Simulation summary

Within r2SCANh, orthorhombic strontium lutetium oxide (space group Cmcm) is found to have a calculated E<sub>g</sub> of 4.4 eV.